Simulation summary

Crystal, Symmetry, System, Functional, Remark, Result
the gas-phase dissociative electron attachment e⁻ + BCl3(NCMe) → BCl2(NCMe) + Cl⁻, -, NCMe: acetonitrile, B2GP-PLYP-D3(BJ)//ωB97X-D3(BJ), not checked against measurements, thermodynamic energy threshold E_thr at 0 K 0.14 eV
FeB-type BTi, -, "(111) top surface, current in that plane and perpendicular to [01-1], single crystal with fully diffuse surfaces", r²SCAN + a Boltzmann size-effect model, not checked against measurements; its bulk resistivity comes from a calculation that missed its lab check, thin-film resistivity at 295 K and 5 nm thickness 43.7 μΩ cm; thin-film resistivity at 295 K and 10 nm thickness 33.7 μΩ cm; thin-film resistivity at 295 K and 20 nm thickness 28.6 μΩ cm
quartz (O₂Si), P3₂21, "S_O-Mg_Si associate, charge 0, atom: O with 1 Si at 1.68 Å, 1 S at 1.74 Å and 1 Mg at 2.06 Å, 1.3 Å from the defect", PBEsol ΔSCF on r²SCAN geometries, such values missed their lab check, O 1s core-level shift relative to the perfect crystal 0.70 eV
H atom in an interstitial site at the Σ9 (221) symmetric tilt grain boundary with tilt axis [1-10] in CsCl-type NiAl, -, one solute atom per 0.74 nm², DFT-PBEsol, not checked against measurements, lowest segregation energy relative to an interstitial site in bulk NiAl (negative = favored) -0.53 eV
aqueous species SnCl₂(OH)⁻, -, "trigonal pyramidal, singlet", B3LYP-D4/C-PCM with no outer waters, -, Sn–Cl bond length 2.584 Å; Sn–O(hydroxo) bond length 2.096 Å
h-BN, P63/mmc, "Ta on B's site, with the pure elements as reservoirs", DFT-HSE06, a hybrid suits this metal reservoir poorly; not checked against measurements, formation energy for E_F in the middle of the band gap 6.02 eV; most stable charge state with the Fermi level at midgap 1 e; E_form at the VBM (q = +2) 1.29 eV; E_form at the VBM (q = +1) 3.26 eV; E_form at the VBM (q = 0) 6.37 eV; E_form at the VBM (q = -1) 10.78 eV
"Ta–O bond-breaking reaction in the etching of Ta₂O₅ by aqueous HF₂⁻ with NH₄⁺, modeled by the TaO(OH)₂-OTaO(OH)₂ cluster", -, "3 further explicit waters, etchant at 1 mol/L, its parts already together, a path on which the metal first binds the new group", r²SCAN-D4/SMD//B3LYP-D4, "this method missed its lab check; includes the metal's uptake of water; the metal may hold too few waters; forms with a further bridge, which can be much lower, were left out", "ΔG of the reactant complex vs. separated reactants (25 °C) -56.3 kJ mol⁻¹; free energy of the Ta–F bond-forming transition state TS1 relative to the isolated reactants at 25 °C -47.0 kJ mol⁻¹; relative free energy ΔG of IM1 at 25 °C (bond still intact, new ligand other than water at the metal centre, separated reactants taken as zero) -109.2 kJ mol⁻¹; free energy of the second transition state (formation of the Ta–F bond) relative to the isolated reactants at 25 °C -85.9 kJ mol⁻¹; Gibbs free energy of the second intermediate (bond intact, new non-water ligand on the metal) relative to the separated reactants at 25 °C -155.1 kJ mol⁻¹; ΔG(TS3, 3 H transfers) vs. separated reactants at 25 °C -107.5 kJ mol⁻¹"
Ti(OiPr)4 adsorbed on bare bixbyite Y2O3(111), -, "coverage 0.52 per nm², intact", r²SCAN+rVV10, -, shortest adsorbate–surface O–Y distance 2.38 Å; shortest adsorbate–surface Ti–O distance 1.92 Å; largest change in Ti-O bond length on adsorption 0.154 Å; largest change in C-O bond length on adsorption 0.011 Å